An O atom (neighbours Ga at 1.85 Å (which has 4 O), Ga at 1.86 Å (4 O), In at 2.16 Å (5 O)) in amorphous In-Ga oxide (In:Ga = 1:5) (defect-free, quenched sample 2, 1 eV broadening, energy scale calibrated to ZnO's measured peak) was studied in r2SCAN with half a core hole (remark: not checked against measurements; a learned potential made the glass), where its O K-edge absorption cross section at the 1st of 4 peaks equals 1.08 Mb, its maximum cross-section σ_max of O K-edge absorption peak 2 of 4 equals 1.10 Mb, its σ_abs at the 3rd of 4 O K-edge peaks equals 0.79 Mb and its cross section at the 4th of 4 maxima in the O K-edge XANES equals 0.42 Mb.

The Sn_Si–Cr_i complex in diamond cubic elemental silicon (Fd-3m) (charge +1, spin 5/2, about C2v symmetry, nucleus: Si with 4 Si at 2.33 to 2.35 Å, 4.8 Å from the atom with the most spin, mean of 2 alike) was studied in DD-PBE0 on HSE06 geometries, where its net spin within the atom's Voronoi cell equals 0.013 electrons.

The recoil ejection of AlF from the surface of AlN(0001) with 75% of a monolayer of F, counted per top Al atom (AlF (bridging ligands included) given a 13.7 eV kick normal to and out of the surface, 3 Al-N and 1 F-Al bonds to the surface, Al lying 1.81 Å below the top atom, 1.00 nm² lateral cell, 0 K, one MD run, desorbing fragment = kicked atoms with retained ligands, minus any fragments that broke loose) was studied in r2SCAN molecular dynamics, where its kinetic energy associated with the fragment's normal velocity at 7.24 fs equals 11.99 eV, its kinetic energy associated with the fragment's normal velocity at 15.16 fs equals 8.65 eV, its kinetic energy associated with the fragment's normal velocity at 24.25 fs equals 5.44 eV, its kinetic energy associated with the fragment's normal velocity at 36.52 fs equals 2.63 eV, its kinetic energy associated with the fragment's normal velocity at 54.69 fs equals 1.23 eV and its kinetic energy associated with the fragment's normal velocity at 77.36 fs equals 0.96 eV.

Ge_Cd in zinc-blende cadmium(II) telluride (net magnetization 0 μB (q = +2), 1 μB (q = +1)) was studied in DD-r2SCAN (remark: such barriers missed their lab check, and real ones can be far lower), where its Marcus barrier for electron capture in charge state +2 equals 0.43 eV, its hole capture barrier E_b (classical, CCD, initial charge state q = +1) equals 0.04 eV and its ΔE_b for h⁺ capture (Marcus), initial charge state +1 equals 0.03 eV.

Within HSE06, a Si dangling bond (backed by two Si and one O) with added SH near the interface of SiO2 on Si0.75Ge0.25(001) strained to Si (0.8 Å into the Si0.75Ge0.25 from interface 2) (remark: one site in one model) is found to have a total spin magnetisation in charge state 0 of 0.00 μ_B.

an isolated neutral Lu–Pb atom pair (lowest state found, a positive value means Pb is the positive end of the dipole) was studied in scalar-relativistic r2SCAN, where its dipole moment at R = 1 Å equals -6.22 D, its dipole moment at R = 1.1 Å equals -6.60 D, its dipole moment at R = 1.2 Å equals -6.89 D, its dipole moment at R = 1.3 Å equals -4.10 D, its dipole moment at R = 1.4 Å equals -4.19 D and its dipole moment at R = 1.5 Å equals -4.06 D.

Within PBEsol on r2SCAN+rVV10 geometries, perovskite BaZrO3 (1 V_Ba + 2 H_i, 8-f.u. supercell) (lowest-energy configuration found, zero stress, Pmm2, pseudocubic axes a ≤ b ≤ c) (remark: not checked against measurements) is found to have a mean O Born charge Z* parallel to a of -2.86 e, a mean Born effective charge Z*_bb of O of -2.87 e, a mean O Born charge Z* parallel to the c axis of -2.69 e, a mean H Born charge Z* parallel to a of 0.36 e, a mean Born effective charge Z*_bb of H of 0.32 e and a mean H Born charge Z* parallel to the c axis of 0.50 e.

Co_Mg in tetragonal magnesium zinc selenide MgZnSe2 (P-4m2) (atomically ordered alloy) was studied in r2SCAN+rVV10, where its net atomic charge of Co from Bader analysis, defect charge state +1 equals 0.91 e, its net atomic charge of Co from Bader analysis, defect charge state 0 equals 0.85 e and its net atomic charge of Co from Bader analysis, defect charge state -1 equals 0.54 e.

the second transition state in the aqueous cleavage of the Si-O bond of SiF3-OSi(OH)3 (a cluster model of SiO2) by acetic acid (3 further explicit waters, etchant at 1 mol/L, associative path; at this point: Si-O forms) was studied in B3LYP-D4/C-PCM, where its Si(central)–O(leaving) bond length equals 1.643 Å, its imag. freq. (abs. value) equals 83 1/cm, its bond-forming Si–O distance equals 2.611 Å and its attack angle relative to the bond to the leaving group equals 77 degrees.

Within ωB97X-D3(BJ), the transition state for the gas-phase protolysis reaction WCl5 + PH3 → W(PH2)Cl4 + HCl (on the doublet potential energy surface) is found to have a W-Cl distance (breaking bond) of 2.64 Å, a W-Cl Mayer bond order (breaking bond) of 0.48, a H-P distance (breaking bond) of 1.79 Å, a H-P Mayer bond order (breaking bond) of 0.37, a r(W–P) for the bond being formed of 2.52 Å and a Mayer bond order of the forming W-P bond of 0.87.

Within ωB97M-V//r2SCAN+rVV10, the reaction Al(NMe2)3* → Al vacancy + Al(NMe2)3(g) at a top Al atom (originally bonded to 6 F) on α-AlF3(01-12), six-coordinated site (surface unit cell of 1.92 nm²) (remark: not checked against measurements) is found to have a desorption energy (E_des) of the etch product of 5.12 eV.

Within r2SCAN, an O atom (bonded to 2 In and 2 Ga at 1.85 to 2.25 Å) in amorphous In-Ga mixed oxide with a molar In-to-Ga ratio of 1:2 (quenched sample no. 4, free of defects) (remark: such values missed their lab check; a learned potential made the glass) is found to have a NQCC C_Q for ¹⁷O of 2.02 MHz and an EFG tensor asymmetry of 0.31.

A Cl atom (in Cl3MoO; bonded to Mo) of the adsorbed product of the step MoOCl4 → MoOCl3* + Cl* on pristine platinum (111) substrate (surface coverage 0.94 nm⁻²) was studied in r2SCAN on r2SCAN+rVV10 geometries (remark: the program warned about the relaxation's electronic state; the product may have lower forms; a charge-transfer final state, so the main line may lie higher), where its final-state partial charge on Cl from Bader analysis, including the charge of the core hole equals 0.04 e and its screening electrons gained by the adsorbate with the core hole (Bader count, which overstates charge transfer) equals 0.82.

Within HSE06, the Ga_Si–K_i complex in α-quartz silicon dioxide (P3_221) (charge +1, spin 1/2, about C1 symmetry, nucleus: Si with 4 O at 1.59 to 1.63 Å, 3.89 Å from the atom with the most spin) (remark: HSE06, which gave the structure, may spread the hole too far) is found to have a net spin within the atom's Voronoi cell of 0.001 electrons and an integrated d spin density inside the atomic PAW sphere of 0.001 electrons.

Within LAK on r2SCAN geometries, an O atom (bonded to 1 In and 3 Zn; 2.92 Å from the defect) at an O vacancy with one H 2.9 Å away (charge -1; as H on metal; the missing O was bonded to 3 In; the metals nearest to the vacant site are In at 1.9 Å, In at 1.9 Å, In at 2.0 Å, Zn at 2.9 Å and Ga at 3.5 Å) in amorphous phase of InGaZnO4 (3 K/ps quench) (remark: such values missed their lab check; a learned potential made the glass; metals trap two of the electrons, and in HSE06 such forms are almost never as stable as charge +1; includes a lasting rearrangement of the glass) is found to have a NQCC C_Q for ¹⁷O of -2.12 MHz.

Within HSE06-D3(BJ)//r2SCAN+rVV10, a neutral Y atom on Ga's site in H-covered GaN(0001) (H on three top atoms in four, 1.05 nm² cell) (remark: r2SCAN+rVV10 missed its lab check; includes a rearrangement of the surface) is found to have a ΔE_seg, 5th atomic layer → covered outermost-layer site (< 0 if favourable) of 0.32 eV, a segregation energy to a threefold site of the outermost atomic layer from the fifth (negative values favor segregation) of -1.30 eV and a relative energy of the impurity in the third vs. the fifth atomic layer (negative if the third is more stable) of 0.07 eV.